{"formula": "polar orthorhombic (Pca21) Hf0.5Zr0.5O2 with La on 3.12% of the cation sites and P on 3.12% of the cation sites", "case": "zero pressure, one Hf15Zr15LaPO64 SQS", "xc": "r2SCAN+rVV10", "volume per cation site [Å³]": 33.97, "mean polar displacement of the anions from their fluorite sites [Å]": 0.256}
{"formula": "β-N4Si3", "case": "Se(N) defect, charge +2, spin 1/2, on the N site with 3 Si at a mean 1.73 Å, about C3h symmetry, nucleus: N with 3 Si at 1.73 Å, 5.76 Å from the atom with the most spin, mean of 2 alike", "xc": "r2SCAN on HSE06 geometries", "quadrupole coupling eQVzz/h of ¹⁴N [MHz]": -2.04, "net spin on the atom (in its Voronoi cell) [electrons]": 0.016}
{"formula": "fluorinated rutile SnO2(110) slab with 9.3 surface F per nm²", "case": "reaction Sn* + 4 F* + CO(g) → Sn vacancy + SnF4(CO)(g) at a top Sn atom (originally bonded to 5 O and 1 F), 1.29 nm² slab cell", "xc": "r2SCAN+rVV10", "remark": "not checked against measurements; sensitive to the slab's thickness", "overall reaction energy per atom removed [eV]": 5.60}
{"formula": "hafnon (HfO4Si)", "case": "Ni(Hf) defect, charge -2, spin 1, about C2v symmetry, nucleus: Hf with 8 O at 2.06 to 2.31 Å, 3.43 Å from the atom with the most spin, mean of 2 alike", "xc": "r2SCAN on HSE06 geometries", "net spin on the atom (in its Voronoi cell) [electrons]": 0.001}